Calculated properties

Compound, Symmetry, Theory, Energy of formation [eV/atom]
Al4Sb3Se, "Pmm2, No. 25", GGA-PBEsol, -0.12